Simulation summary

At the r²SCAN + SOC level, electrons in BaMoO4 (P2_1/m, no. 11) (remark: The electrons are so heavy that they may hop rather than move in bands, which the calculation assumes) shows a thermoelectric power at 600 K and a carrier density of 1e+18 cm⁻³ of -858 uV/K, a thermoelectric power at 600 K and a carrier density of 1e+19 cm⁻³ of -659 uV/K, a thermoelectric power at 600 K and a carrier density of 1e+20 cm⁻³ of -461 uV/K and a thermoelectric power at 600 K and a carrier density of 1e+21 cm⁻³ of -262 uV/K.

At the HSE06 + SOC level, holes in CuNbO3 (C2/m, no. 12) (remark: The holes are so heavy that they may hop rather than move in bands, which the calculation assumes) shows a thermoelectric power at 600 K and a carrier density of 1e+18 cm⁻³ of 826 uV/K, a thermoelectric power at 600 K and a carrier density of 1e+19 cm⁻³ of 628 uV/K, a thermoelectric power at 600 K and a carrier density of 1e+20 cm⁻³ of 429 uV/K and a thermoelectric power at 600 K and a carrier density of 1e+21 cm⁻³ of 229 uV/K.

According to r²SCAN + SOC, electrons in MoTe4Br (P-1, no. 2) (remark: The undoped crystal's own electrons and holes change the coefficient by 10 μV/K or more up to 10¹⁸ per cm³ at 900 K, and the second set's often at heavier doping and lower temperature too. Those values hang on the gap, and on giving electrons and holes the same relaxation time. r2SCAN usually makes a gap too narrow. HSE06 gives these bands a gap of 1.29 eV) has a thermoelectric power at 600 K and a carrier density of 1e+18 cm⁻³ of -635 uV/K, a thermoelectric power at 600 K and a carrier density of 1e+19 cm⁻³ of -438 uV/K, a thermoelectric power at 600 K and a carrier density of 1e+20 cm⁻³ of -247 uV/K and a thermoelectric power at 600 K and a carrier density of 1e+21 cm⁻³ of -81 uV/K.

At the r²SCAN + SOC level, electrons in CsCl-type CdO (remark: The undoped crystal's own electrons and holes change the coefficient by 10 μV/K or more up to 10²⁰ per cm³ at 300 K, up to 10²⁰ at 600 K and up to 10²⁰ at 900 K, and the second set's often at heavier doping and lower temperature too. Those values, of which some even have their sign reversed, hang on the overlap, and on giving electrons and holes the same relaxation time. r2SCAN can close a real gap. HSE06 gives these bands no gap) shows a thermoelectric power at 600 K and a carrier density of 1e+18 cm⁻³ of 11 uV/K, a thermoelectric power at 600 K and a carrier density of 1e+19 cm⁻³ of 9 uV/K and a thermoelectric power at 600 K and a carrier density of 1e+20 cm⁻³ of -2 uV/K.